| Formula | Symmetry | Case | Functional | Remark | Result |
|---|---|---|---|---|---|
| CaLaAsSe | R3m, No. 160 | (11-20) face, 6.4-Å-thick slab | hybrid DFT (HSE06) | - | electron affinity 2.93 eV |
| Rb3CrH6 | Fm-3m, No. 225 | (110) face, 12.3-Å-thick slab | r2SCAN+rVV10 | doubtful: it includes the strain energy of another functional's geometry | surface energy σ 0.42 J/m2 |
| Mg4In3Ga2 | C2/m | (001) surface, 8.9 Å film | hybrid DFT (HSE06) | doubtful | D(E) averaged from about 0.2 eV below to about 0.2 eV above E_F 0.451 states/eV per atom |
| IrRh4 | R-3m, No. 166 | Ag_Rh (next to 3 Ir and 9 Rh), 1 out of 28 | DFT (r2SCAN) | - | cell length a 2.699 angstrom; c 33.06 angstrom; average nearest-neighbor distance at the 12-coordinate dopant site 2.739 angstrom; volume change per atom 0.629 % |
| Mg4Rh7As6 | Im-3m, No. 229 | Zn_Mg, 1 out of 8 | DFT (PBEsol) | - | D(E) averaged from about 0.4 eV below to about 0.4 eV above E_F 0.353 states/eV per atom |
| HfZr3O8 | I-42m | - | M06-SX | - | energy of mixing ΔE_mix (reference states: HfO2 and ZrO2, both in space group P42/nmc) 0.580 meV per atom |
| Sr2Ag2Ge | C2/c, No. 15 | - | OFR2 | - | D(E) averaged from about 0.2 eV below to about 0.2 eV above E_F 0.237 states/eV per atom |
| Mg3Ru3Ga2B | P31m, No. 157 | - | optB88-vdW | - | D(E) averaged from about 0.4 eV below to about 0.4 eV above E_F 0.543 states/eV per atom |
| Nb2WReSe8 | Pmm2, No. 25 | Ta_Re, 1 out of 4 | rVV10 | doubtful | total spin magnetic moment of the cell 0.000 μ_B |
| CaNi4Ga8 | C2/m, No. 12 | Zn_Ni, 1 out of 8 | hybrid DFT (HSE06) | - | substitution energy E_sub 1.08 eV |
| InAl3P2Sb2 | R3m | Sn substituting for Sb (next to 4 Al), 1 in 8 | DFT-LDA | doubtful: the moment doesn't fit the electron count, so bands are partly filled on this k-mesh | total spin magnetic moment of the cell 0.511 μ_B; maximum spin magnetic moment on a single atom 0.136 μ_B |
| NbW6Mo5 | Immm, No. 71 | - | DFT (r2SCAN) | - | cell length a 4.478 angstrom; unit-cell parameter b 6.341 angstrom; c 13.47 angstrom |
| La2Au3Zn6 | P31m, No. 157 | neutral v_Zn (8-fold site), 33 atoms per supercell, pure elements as reference | PET-OMat-S (machine-learned potential) | - | energy of formation 0.73 eV |
| Mg3Cd3Se4Te2 | P3m1, No. 156 | neutral Mg_Se (site 2 of 4), calculated in a cell of 48 atoms | B3LYP | doubtful | calculated largest energy gap near the Fermi level 1.066 eV; total spin magnetic moment of the cell 0.000 μ_B |
| CaFeO2Br | C2/m, No. 12 | - | DFT (r2SCAN) | - | magnetic moment 1.00 Bohr magnetons per atom |
| Hf6PtSn | Pm-3, No. 200 | Au_Pt, 1 out of 4 | hybrid DFT (HSE06) | - | D(E) averaged from about 0.4 eV below to about 0.4 eV above E_F 0.634 states/eV per atom |